crystal & case & theory & remark & normal kinetic energy of NH$_3$ at 134.8 fs [eV] \\
\hline
NH$_2$/NH$_3$ (3:1) on GaN(0001), one ligand per top Ga atom & recoil ejection of NH3 from the surface, 2.521 eV center-of-mass recoil of NH$_3$ along the outward normal, with its N atom 0.55 Å below the highest atom and 1 N-Ga bond to the substrate, cell area 1.05 nm², T = 0 K, one trajectory & r2SCAN molecular dynamics & may be off, as the trajectory didn't conserve energy well & 0.28 \\